rutile NiF$_{2}$ (space group #136), under uniaxial strain of +1.6% in the [110] direction | PBEsol+U | magnetic moment 0.00 μB per atom
inverse spinel MgGa$_{2}$O$_{4}$ (space group #74), under uniaxial strain of -2.4% in the [010] direction, other dimensions fixed | DFT-PBE | energy relative to the unstrained cell 6.170 meV/atom | uniaxial stress, positive in tension -7.985 GPa
Ba$_{2}$NdPaO$_{6}$ (space group #225) | DFT-HSE06 | magnetic moment 0.30 μB per atom
SnZnO$_{2}$ (space group #11) | MACE-MPA-0 (machine-learned potential) (remark: doubtful: it includes the strain energy of another functional's geometry) | formation energy -1.32 eV per atom
tetragonal WSi$_{2}$, under uniaxial strain of +1.2% in the [110] direction | DFT-PBEsol | lowest optical phonon at the zone centre (negative if imaginary) 245.6 cm⁻¹
AlSb, -1.2% biaxial strain parallel to (111) | PET-OMAD-S (machine-learned potential) | energy relative to the unstrained cell 2.908 meV/atom | mean in-plane stress, positive in tension -1.371 GPa
Ga3AlP4 (space group P3m1), on the lattice of Ga3AlAs4 | DFT-PBE | mean distance to the nearest neighbour 2.482 Å | mean distance from the P site to its 4 nearest neighbours 2.487 Å
AuCuO4F2, sheet | DFT-PBEsol (remark: doubtful) | hole mass (harmonic mean over directions) 2.496 m_e